Calculated properties

Sc3Zn2Al2 (#12) was studied in r2SCAN, where its ε′(633 nm) equals 0.72 and its imaginary part of the dielectric constant at a wavelength of 633 nm equals 22. Within r2SCAN, MgZr2Pd2 (#127) is found to have an ε′(633 nm) of 1.1 and an imaginary part of the dielectric constant at a wavelength of 633 nm of 21. Within r2SCAN, La2Ni4CuAs3 (#115) is found to have an ε′(633 nm) of 2.0 and an imaginary part of the dielectric constant at a wavelength of 633 nm of 15. Ti2C (#227) was studied in r2SCAN, where its ε′(633 nm) equals -4.1 and its imaginary part of the dielectric constant at a wavelength of 633 nm equals 18. YTiP2 (#166) was studied in r2SCAN, where its ε′(633 nm) equals 6.8 and its imaginary part of the dielectric constant at a wavelength of 633 nm equals 12. Within r2SCAN, Hf4TaC5 (#166) is found to have an ε′(633 nm) of 6.5 and an imaginary part of the dielectric constant at a wavelength of 633 nm of 14. Within r2SCAN, Au2PtIn (#123) is found to have an ε′(633 nm) of -0.83 and an imaginary part of the dielectric constant at a wavelength of 633 nm of 15. Nb12IrGa3 (#47) was studied in r2SCAN, where its ε′(633 nm) equals -5.9 and its imaginary part of the dielectric constant at a wavelength of 633 nm equals 33. Within r2SCAN, Ta3W5 (P4/mmm) is found to have an ε′(633 nm) of -0.57 and an imaginary part of the dielectric constant at a wavelength of 633 nm of 24. Ti5Rh6Au (#71) was studied in r2SCAN, where its ε′(633 nm) equals 9.2 and its imaginary part of the dielectric constant at a wavelength of 633 nm equals 24. Sr2Cu2Sn (#71) was studied in r2SCAN, where its ε′(633 nm) equals -9.2 and its imaginary part of the dielectric constant at a wavelength of 633 nm equals 20. LiMgPdSn-type VCoRuSi was studied in r2SCAN, where its ε′(633 nm) equals 27 and its imaginary part of the dielectric constant at a wavelength of 633 nm equals 11. Within r2SCAN, Ca2AuAl3 (#194) is found to have an ε′(633 nm) of -1.9 and an imaginary part of the dielectric constant at a wavelength of 633 nm of 19. Within r2SCAN, Sr2Cu5Al5 (#47) is found to have an ε′(633 nm) of -4.4 and an imaginary part of the dielectric constant at a wavelength of 633 nm of 20. Within r2SCAN, Sc4Pt2CuZn (R-3m) is found to have an ε′(633 nm) of -3.2 and an imaginary part of the dielectric constant at a wavelength of 633 nm of 5.8. Eu2Ir2GeC (Immm) was studied in r2SCAN, where its ε′(633 nm) equals -2.7 and its imaginary part of the dielectric constant at a wavelength of 633 nm equals 9.2. Within r2SCAN, Fe4Rh5Au (#123) is found to have an ε′(633 nm) of 3.5 and an imaginary part of the dielectric constant at a wavelength of 633 nm of 31. Ca3Ni3Si2 (#62) was studied in r2SCAN, where its ε′(633 nm) equals -6.3 and its imaginary part of the dielectric constant at a wavelength of 633 nm equals 12. Within r2SCAN, Pr2Cu2Cd (#12) is found to have an ε′(633 nm) of -7.5 and an imaginary part of the dielectric constant at a wavelength of 633 nm of 13. Within r2SCAN, Ho2Mo2C3 (C2/m) is found to have an ε′(633 nm) of 4.3 and an imaginary part of the dielectric constant at a wavelength of 633 nm of 14. La2AsS (R-3m) was studied in r²SCAN+rVV10, where its ε′(633 nm) equals 5.5 and its imaginary part of the dielectric constant at a wavelength of 633 nm equals 1.3. Y2NiPt3Ge4 (#115) was studied in r2SCAN, where its ε′(633 nm) equals -5.4 and its imaginary part of the dielectric constant at a wavelength of 633 nm equals 15. MgTa2Pt9 (#123) was studied in r2SCAN, where its ε′(633 nm) equals 19 and its imaginary part of the dielectric constant at a wavelength of 633 nm equals 34. MnNiCu2 (#119) was studied in r2SCAN, where its ε′(633 nm) equals -2.7 and its imaginary part of the dielectric constant at a wavelength of 633 nm equals 18.